Zr2C [P42/mnm] by DFT (LDA) => N(E) within ~0.2 eV of E_F 0.724 states/eV per atom
Cu2ScAlO2Te2 [P4mm] by DFT-r2SCAN => N(E) within ~0.2 eV of E_F 0.229 states/eV per atom